ordered ZnS0.5Te0.5 (P-4m2), -1.6% [001] uniaxial strain
functional: DD-PBE0
calculated band gap: 1.8 eV
measured: unstrained ZnS0.5Te0.5 (alloy): band gap = 2.36 eV

Sr2HfPtO6 (C2/m)
functional: WC
calculated band gap: 1.8 eV

tetragonal BiOBr (P4/nmm)
functional: DSH
calculated band gap: 3.6 eV
measured: band gap = 2.87 eV

ZrPd3 (Pm-3m)
functional: r2SCAN
calculated band gap: 0.0 eV

RbGeP (R3m)
functional: HSE06
calculated band gap: 1.3 eV

Zn4SeSPo2 (I-4), +3% [110] uniaxial strain
functional: HSE06
calculated band gap: 1.1 eV

Zr5Al (Cmmm)
functional: PBEsol
calculated band gap: 0.0 eV

CsClF6 (R-3m), -2% [11-20] uniaxial strain
functional: HISS
calculated band gap: 5.2 eV